Simulation summary

Within r²SCAN+rVV10, the (100) surface of ZrTiGeSi3 in C2 (8.7 Å film) is found to have an electron work function of 4.13 eV. the Fe4Pt5Ni (101) surface in P4/mmm, tetragonal (slab thickness = 10.6 Å) was studied in HISS, where its electron work function equals 4.53 eV. A (001)-oriented slab of CaInF6 (roughly 13 Å in thickness, outermost F sites occupied by Br) was studied in r²SCAN, where its electron work function equals 8.07 eV. the Fe2Pt (001) surface in I41/amd, tetragonal (slab thickness = 16.9 Å) was studied in r²SCAN, where its electron work function equals 4.61 eV. the MnFe2Ni3 (110) surface in Amm2, orthorhombic (slab thickness = 7.4 Å) was studied in HSE, where its electron work function equals 4.01 eV. Within DFT-LDA, the (001) surface of Na2CdSiSe4 in I-42m (9.9 Å film) is found to have an electron work function of 5.45 eV. the ScRhCoIn (110) surface in F-43m, cubic (slab thickness = 6.6 Å) was studied in HSE, where its electron work function equals 3.90 eV. the Nb2Co3Cu (010) surface in Ama2, orthorhombic (slab thickness = 12.3 Å) was studied in GGA-PBEsol, where its electron work function equals 4.31 eV. Within r²SCAN+rVV10, the TiPtGe2 (110) surface in Pmc21, orthorhombic (slab thickness = 8.9 Å) (remark: doubtful: the cells may differ in a second way, such as a distortion that only some of them made, so their differences needn't come from the stated change) is found to have an electron work function of 4.53 eV. the ZrTa2Nb3 (110) surface in P4/mmm, tetragonal (slab thickness = 4.7 Å) was studied in HSEsol, where its electron work function equals 4.51 eV. Within GGA-PBEsol, the Co2PdNi6 (001) surface in C2/m, monoclinic (slab thickness = 7.1 Å) is found to have an electron work function of 4.64 eV. Within r²SCAN+SOC, the (110) surface of ThAu2In in Fm-3m (12.5 Å film) is found to have an electron work function of 4.02 eV.